r²SCAN+D3(BJ) gives hcp Cd (space group P63/mmc) a DOS within ~0.2 eV of EF of 0.204 states/eV per atom and a Fermi velocity averaged over the Fermi surface of 14.36 10⁵ m/s.

GGA-PBE predicts that HfTiN (space group Pmn2₁) (+1.2% isotropic strain within the (010) plane) has a DOS within ~0.2 eV of EF of 0.466 states/eV per atom.

DFT-LDA predicts that φ-AgIn2 (space group I4/mcm) has a DOS within ~0.2 eV of EF of 0.398 states/eV per atom.

PBE+SOC gives ZrCu₂Cd (space group Fm-3m) a DOS within ~0.2 eV of EF of 0.358 states/eV per atom and a Fermi velocity averaged over the Fermi surface of 5.331 10⁵ m/s.

GGA-PBEsol gives rutile-type tantalum(IV) oxide a DOS within ~0.2 eV of EF of 0.411 states/eV per atom.

GGA-PBEsol predicts that ordered Hf₀.₆Zr₀.₄N (space group R-3m) has a DOS within ~0.2 eV of EF of 0.311 states/eV per atom.

GGA-PBE gives CrFeHgZn (space group P4mm) (4 GPa) (remark: not the ground state) a DOS within ~0.2 eV of EF of 0.680 states/eV per atom, a Fermi velocity averaged over the Fermi surface of 2.511 10⁵ m/s, a spin polarization ratio near the Fermi energy of -47.05 % and a largest local magnetic moment (spin contribution) of 3.560 μB.

DFT-LDA predicts that CsCl-type ruthenium monoaluminide (2.5 GPa) has a DOS within ~0.2 eV of EF of 0.738 states/eV per atom and a Fermi velocity averaged over the Fermi surface of 5.905 10⁵ m/s.